Q: What does SevenNet-l3i5+D3(BJ) (machine-learned potential) give for the (101) surface of BaCaAsF (P4/nmm) (8.4 Å film) (remark: doubtful: the cells may differ in a second way, such as a distortion that only some of them made, so their differences needn't come from the stated change)?
A: The surface energy is 0.46 J m⁻².

Q: What does r2SCAN+D3(BJ)-ATM give for a neutral vacant aluminum site (next to 8 Ru) in ruthenium aluminum boride Ru<sub>4</sub>Al<sub>3</sub>B<sub>2</sub> (P4/mmm, #123) (36-atom cell, from the pure elements) (remark: doubtful)?
A: The E<sub>form</sub> is 3.78 eV.

Q: What does r2SCAN meta-GGA give for a tin substitutional on titanium in Ti-Au compound TiAu<sub>2</sub> (I4/mmm, #139) (11.1% Sn)?
A: The density of states within about 0.4 eV of the Fermi energy is 0.528 states/eV per atom, the spin polarisation in the vicinity of the Fermi level is 38.63 %, the net spin magnetization integrated over the cell is 4.593 μB and the largest atomic spin magnetic moment is 0.560 μB.

Q: What does HSE06 hybrid DFT give for the (10-10) facet of Pd-Cu compound PdCu<sub>3</sub> (P6<sub>3</sub>/mmc, #194) (9.0 Å film) (remark: doubtful: it includes the strain energy of another functional's geometry)?
A: The surface energy is 1.39 J m⁻².